First-principles data

Within HSE06 on r²SCAN+rVV10 geometries, an unsupported 6-cation-layer (100) slab cleaved from ferroelectric o-Hf0.5Zr0.5O2 (Pca21) ([001] polar axis, Hf and Zr on alternating atomic planes, HCl adsorbed on both surfaces at 1 per 26 Å² each) (remark: not checked against measurements) is found to have a surface energy σ (mean of both faces, relative to the crystal and free HCl at 0 K) of 0.59 J/m^2, an E_form from bulk monoclinic P21/c and free molecular HCl at 0 K of 224.4 meV per cation, a ΔE_bulk of the parent phase relative to the m-phase (P21/c) of 66.5 meV per cation and an adsorption energy per HCl relative to the bare film (negative if favorable) of -1.359 eV.